According to DFT (r2SCAN), an O atom (bonded to 3 In and 1 Ga at 1.89 to 2.33 Å) in In-Ga-O in the amorphous phase (In:Ga at. ratio 3:1) (defect-free, quenched sample 7) (remark: such values missed their lab check; a learned potential made the glass) has a C_Q(¹⁷O) of -3.22 MHz and an electric field gradient asymmetry parameter of 0.65.

According to HSE06 on r2SCAN geometries, an O atom (bonded to 1 Ga and 3 Zn at 1.86 to 2.10 Å) in Ga-Zn-O in the amorphous phase (Ga:Zn at. ratio 1:5) (defect-free, quenched sample 6) (remark: such values missed their lab check; a learned potential made the glass; the sign means little, as η is near 1) has a C_Q(¹⁷O) of -2.94 MHz.

According to HSE06 on r2SCAN geometries, an O atom (of a hydroxyl; neighbours Zn at 1.99 Å (which has 5 O), In at 2.12 Å (5 O); H at 0.984 Å; 0.98 Å from the defect) at interstitial H (charge -1; as a hydroxyl; nearest metals Zn at 2.4 Å, Ga at 2.6 Å, In at 2.7 Å, In at 2.8 Å and Ga at 3.0 Å) in amorphous InGaZnO_x (In/Ga/Zn molar ratio 2/3/1) (remark: such values missed their lab check; a learned potential made the glass; it may ionize in a larger cell; metals trap two of the electrons, and in HSE06 such forms are almost never as stable as charge +1) has a C_Q(¹⁷O) of -5.16 MHz and an electric field gradient asymmetry parameter of 0.55.

At the HSE06 on r2SCAN geometries level, an O atom (bonded to 2 In and 2 Zn; 3.09 Å from the defect) at interstitial H (charge -1; as H on metal; nearest metals In at 1.8 Å, In at 2.2 Å, Ga at 2.7 Å, Zn at 2.8 Å and Ga at 2.9 Å) in amorphous InGaZnO_x (In/Ga/Zn molar ratio 2/1/2) (remark: such values missed their lab check; a learned potential made the glass; usually not the lowest form at this charge) shows a C_Q(¹⁷O) of -1.90 MHz.

According to LAK on r2SCAN geometries, an O atom (bonded to 2 In and 1 Zn; 3.59 Å from the defect) at an O vacancy holding two H (charge +2; as one H on metal and a hydroxyl; the missing O was bonded to 3 In; nearest metals In at 2.0 Å, In at 2.3 Å, In at 2.7 Å, Zn at 2.8 Å and In at 3.5 Å) in In-Zn-O in the amorphous phase (In:Zn at. ratio 5:1) (remark: such values missed their lab check; a learned potential made the glass) has a C_Q(¹⁷O) of 3.41 MHz.

At the DFT (r2SCAN) level, an O atom (bonded to 2 In and 2 Zn; 3.50 Å from the defect) at an O vacancy (charge +2; the missing O was bonded to 2 In and 1 Zn; nearest metals In at 2.4 Å, Zn at 2.6 Å, In at 2.8 Å, In at 3.0 Å and In at 3.1 Å) in In-Zn-O in the amorphous phase (In:Zn at. ratio 2:1) (remark: such values missed their lab check; a learned potential made the glass) shows a C_Q(¹⁷O) of 2.25 MHz and an electric field gradient asymmetry parameter of 0.16.

According to HSE06 on r2SCAN geometries, an O atom (bonded to 2 In and 1 Ga at 1.84 to 2.30 Å) in In-Ga-O in the amorphous phase (In:Ga at. ratio 1:2) (defect-free, quenched sample 4) (remark: such values missed their lab check; a learned potential made the glass) has a C_Q(¹⁷O) of -4.17 MHz.

At the HSE06 on r2SCAN geometries level, an O atom (bonded to 2 Ga and 1 Zn at 1.88 to 1.94 Å) in Ga-Zn-O in the amorphous phase (Ga:Zn at. ratio 2:1) (defect-free, quenched sample 6) (remark: such values missed their lab check; a learned potential made the glass) shows a C_Q(¹⁷O) of 6.37 MHz.

According to HSE06 on r2SCAN geometries, an O atom (bonded to 3 In; to 3 In and 1 Ga without the defect; 2.66 Å from the defect) at an O vacancy (charge +2; the missing O was bonded to 3 In and 1 Ga; nearest metals In at 2.4 Å, Ga at 2.5 Å, In at 2.5 Å, In at 2.6 Å and Ga at 3.3 Å) in In-Ga-O in the amorphous phase (In:Ga at. ratio 2:1) (remark: such values missed their lab check; a learned potential made the glass; includes a lasting rearrangement of the glass) has a C_Q(¹⁷O) of 4.86 MHz.

At the LAK on r2SCAN geometries level, an O atom (bonded to 4 Zn; 3.47 Å from the defect) at an O vacancy (charge 0; the missing O was bonded to 3 Zn; nearest metals Zn at 1.5 Å, Zn at 1.7 Å, Zn at 1.7 Å, Zn at 2.9 Å and Zn at 3.2 Å) in amorphous In-Zn oxide (In:Zn = 1:2) (remark: such values missed their lab check; a learned potential made the glass) shows a C_Q(¹⁷O) of 2.07 MHz.

At the HSE06 on r2SCAN geometries level, an O atom (bonded to 2 Ga and 1 Zn; 3.25 Å from the defect) at an O vacancy holding two H (charge 0; as two H on metals; the missing O was bonded to 2 Ga and 1 Zn; nearest metals Ga at 1.8 Å, Ga at 2.1 Å, Zn at 2.1 Å, Ga at 3.5 Å and Zn at 3.7 Å) in Ga-Zn-O in the amorphous phase (Ga:Zn at. ratio 1:1) (remark: such values missed their lab check; a learned potential made the glass) shows a C_Q(¹⁷O) of 5.19 MHz.

At the DFT (r2SCAN) level, an O atom (bonded to 1 In and 2 Ga; 3.91 Å from the defect) at an O vacancy (charge +2; the missing O was bonded to 3 Ga; nearest metals Ga at 1.4 Å, Ga at 2.2 Å, Ga at 2.4 Å, Ga at 3.4 Å and Ga at 3.5 Å) in amorphous In-Ga oxide (In:Ga = 1:5) (remark: such values missed their lab check; a learned potential made the glass; the structure isn't a minimum in HSE06; includes a lasting rearrangement of the glass) shows a C_Q(¹⁷O) of 5.11 MHz and an electric field gradient asymmetry parameter of 0.34.

According to HSE06 on r2SCAN geometries, an O atom (bonded to 2 In and 1 Ga; to 3 In and 1 Ga without the defect; 2.91 Å from the defect) at an O vacancy holding one H (charge -1; as H on metal; the missing O was bonded to 2 In and 1 Ga; nearest metals Ga at 1.9 Å, In at 2.3 Å, In at 2.5 Å, In at 3.6 Å and Ga at 3.7 Å) in In-Ga-O in the amorphous phase (In:Ga at. ratio 1:1) (remark: such values missed their lab check; a learned potential made the glass; it may ionize in a larger cell; metals trap two of the electrons, and in HSE06 such forms are almost never as stable as charge +1) has a C_Q(¹⁷O) of 3.85 MHz.

At the HSE06 on r2SCAN geometries level, an O atom (bonded to 2 In and 1 Zn; 3.20 Å from the defect) at interstitial H (charge +1; as a hydroxyl; nearest metals Zn at 2.2 Å, Zn at 2.4 Å, Zn at 2.4 Å, Zn at 2.5 Å and Zn at 3.2 Å) in amorphous InGaZnO_x (In/Ga/Zn molar ratio 2/1/3) (remark: such values missed their lab check; a learned potential made the glass; includes a lasting rearrangement of the glass) shows a C_Q(¹⁷O) of 4.09 MHz.

At the HSE06 on r2SCAN geometries level, an O atom (bonded to 1 In and 3 Zn at 1.97 to 2.09 Å) in In-Zn-O in the amorphous phase (In:Zn at. ratio 1:5) (defect-free, quenched sample 6) (remark: such values missed their lab check; a learned potential made the glass) shows a C_Q(¹⁷O) of -2.36 MHz.

At the HSE06 on r2SCAN geometries level, an O atom (bonded to 3 Ga and 1 Zn; 2.89 Å from the defect) at an O vacancy (charge +2; the missing O was bonded to 1 In, 2 Ga and 1 Zn; nearest metals In at 2.4 Å, Ga at 2.5 Å, Zn at 2.7 Å, Ga at 2.8 Å and Zn at 3.2 Å) in amorphous InGaZnO_x (In/Ga/Zn molar ratio 1/4/1) (remark: such values missed their lab check; a learned potential made the glass; includes a lasting rearrangement of the glass) shows a C_Q(¹⁷O) of -3.33 MHz.